Calculated properties

With OFR2, we obtain for the Sc(Hf) defect in HfVCo4 (F-43m) (1 in 4) (remark: doubtful) a net spin moment of the cell of 20.24 μB.

With PBEsol+DMFT, we obtain for the (110) surface plane of TaWMo2 (P4/mmm) (4.5 Å film) a largest lasting moment of a d shell in the paramagnet of 0.116 μB, a largest instantaneous moment of a d shell of 1.770 μB and a mass enhancement of the quasiparticles of 1.075.